First-principles data

With HSE06@PBE, we obtain for a 2D sheet of diantimony tritelluride an electron affinity (EA) of 3.79 eV.
Calculations on a 2D sheet of Bi1 La1 O1 S2 with HSE06@PBE yield an electron affinity (EA) of 4.22 eV.
Calculations on a 2D sheet of Pt1 S2 Se2 Zr1 with DFT (PBEsol) (remark: doubtful) yield an electron affinity (EA) of 5.19 eV.
With HSE06@PBE, we obtain for a 2D sheet of Sn1 Te2 Zn1 (remark: doubtful) an electron affinity (EA) of 4.35 eV.
With SCAN, we obtain for a 2D sheet of Ga6 S1 Se5 (remark: doubtful) an electron affinity (EA) of 3.71 eV.
Calculations on a sheet of BiSb3Te6 (+1% biaxial strain in its plane) with HSE06@PBE yield an electron affinity (EA) of 4.19 eV.
Calculations on a 2D sheet of Bi1 Sb1 Te3 with r²SCAN+D3(BJ) yield an electron affinity (EA) of 4.38 eV.
With HSE06@PBE, we obtain for a sheet of SnSSe (+4.8% biaxial strain in its plane) (remark: doubtful) an electron affinity (EA) of 5.02 eV.
With PBE0@PBE, we obtain for a 2D sheet of Mg1 O3 Pb2 an electron affinity (EA) of 1.36 eV.
Calculations on a 2D sheet of platinum ditelluride with r2SCAN meta-GGA yield an electron affinity (EA) of 4.08 eV.
With r2SCAN meta-GGA, we obtain for a 2D sheet of S5 Se3 Sn4 (+1.2% biaxial strain in its plane) (remark: doubtful) an electron affinity (EA) of 5.19 eV.
With HSE06@PBE, we obtain for a 2D sheet of Br3 I5 Mg4 (+1.5% biaxial strain in its plane) an electron affinity (EA) of 2.52 eV.
Calculations on a sheet of GeBi2STe3 with HSE06 hybrid DFT (remark: doubtful) yield an electron affinity (EA) of 4.21 eV.
Calculations on a 2D sheet of diarsenic tritelluride (+1.2% biaxial strain in its plane) with DFT (PBE) yield an electron affinity (EA) of 4.36 eV.
Calculations on a 2D sheet of chromic iodide with DFT (PBEsol) yield an electron affinity (EA) of 4.41 eV.
Calculations on a 2D sheet of Pt2 Se5 Te3 Zr2 with HSE06 hybrid DFT (remark: doubtful: the step to a band edge, which was taken from another method's bands, may not hold here) yield an electron affinity (EA) of 4.57 eV.
Calculations on a 2D sheet of Hf2 Se6 Zr1 (+1.5% biaxial strain in its plane) with DFT (PBEsol) yield an electron affinity (EA) of 5.06 eV.
Calculations on a 2D sheet of S2 Se4 Sn3 with PW91 (remark: doubtful) yield an electron affinity (EA) of 5.34 eV.
Calculations on a 2D sheet of Pt1 Se4 Sn1 with DFT-LDA yield an electron affinity (EA) of 4.96 eV.
With HSEsol, we obtain for a sheet of SnGeF8 (on the lattice of TiSnF8) an electron affinity (EA) of 6.33 eV.
Calculations on a 2D sheet of zirconium disulphide (-0.75% biaxial strain in its plane) with r2SCAN meta-GGA yield an electron affinity (EA) of 5.27 eV.
Calculations on a 2D sheet of H2 Mg1 O2 with DFT (PBE) yield an electron affinity (EA) of 1.21 eV.
With HSEsol, we obtain for a 2D sheet of molybdenum(IV) telluride an electron affinity (EA) of 3.57 eV.
With DFT-LDA, we obtain for a 2D sheet of Mo1 Te4 W1 an electron affinity (EA) of 3.96 eV.